{"compound": "amorphous HfO2 with 6.7 OH groups/nm²", "system": "surface Hf atom (bonded to 6 O, and to N of the adsorbate; 3.1 Å below the adsorbate-free surface's top heavy atom) beside intact adsorbed benzotriazole, 0.84 nm⁻² coverage", "method": "PBEsol ΔSCF on r2SCAN+rVV10 geometries", "remark": "its lab check passed, but had no case like this; one small patch, and a learned potential made the glass; its calibration, in a metal, may not carry over; less sure for a transition metal in a compound", "core-level Hf 4f7/2 binding energy (from the vacuum level of the adsorbate-free surface, calibrated to one measured line) [eV]": 20.47}